Simulation summary

HSE predicts that Ba2ZrSnO6 (barium zirconium tin oxide) (Fm-3m, no. 225) (remark: doubtful: two programs disagree under PBEsol) has a G_Hill of 99.51 GPa, a VRH-averaged elastic modulus E of 248.2 GPa, a VRH Poisson's ratio of 0.247, a longitudinal acoustic velocity (polycrystalline average) of 6.641 km/s, an isotropic aggregate V_S of 3.848 km/s and a Debye temperature from elastic constants of 523.3 K. rVV10+SOC gives the intermetallic Pt2Au(0001) surface (P-3m1, no. 164) (20.9 Å film) a work function of 5.99 eV. r²SCAN gives a P substitutional on Sb (PSb) in A15 Ti3Sb (1 in 8) a cell parameter a of 5.174 Å, an average distance from the impurity site to the 12 nearest atoms of 2.743 Å and a ΔV/V (per-atom volumes) of -1.918 %. r2SCAN+SOC predicts that neutral interstitial N (N_i) in intermetallic Hf2AgZn2 (P4/mbm, no. 127) (30-atom cell) has an average DOS within approximately ±0.4 eV of the Fermi level of 0.504 states/eV per atom. HSE gives the (010) surface of Ba7Sb4O (C2/m) (8.5 Å film) a theoretical minimum direct band gap of 0.961 eV. DD-r2SCANH predicts that a neutral Sn vacancy (VSn) in SnAuAgBaSe4 (C2, no. 5) (32-atom cell) has a theoretical width of the largest electronic gap close to E_F of 0.634 eV, a M_tot per cell of 2 μB and a maximum atom-resolved spin moment of 0.281 μB. r²SCAN gives the intermetallic CaScTiPt2(100) surface (I-4m2, no. 119) (10.9 Å film) a work function of 3.39 eV. MACE-MPA-0 (machine-learned potential) predicts that GdBiS3 (Cm) has a volume of 30.3 A^3/atom. GGA-PBEsol gives a neutral Ir antisite on the Ru site (IrRu) in intermetallic NbMnRuIr (F-43m, no. 216) (32-atom cell, from the pure elements) a defect formation enthalpy ΔH_f of -0.18 eV. HLE17 gives the (110) surface of Mn2As2O7 (manganese(II) diarsenate) (C2/m, no. 12) (5.2 Å film) (remark: not the ground state) a valence band maximum below the vacuum level of 8.62 eV. GGA-PBEsol gives the intermetallic CaNi2In2(100) surface (I4/mmm, no. 139) (6.5 Å film) an average DOS within approximately ±0.2 eV of the Fermi level of 0.615 states/eV per atom. GGA-PBEsol predicts that Sn4Pb2CaBaO12 (P4/mmm, no. 123) (remark: doubtful: the cell and its end members may not have kept one structure) has a mixing enthalpy with respect to P4/mmm BaPbSn2O6 and P4/mmm CaPbSn2O6 of 2.770 meV atom⁻¹.